* gaseous InCp, name: (cyclopentadienyl)indium: ωB97X-D3(BJ) In-C distance (center to ligand) 2.595 Å
* bare TiN(100), tricarbonyl(cycloheptatriene)molybdenum adsorbed, 1.16 nm² cell: r2SCAN+rVV10 (remark: not checked against measurements; the adsorbed molecule has a nearly broken bond) molecular adsorption energy (negative if bound) -2.32 eV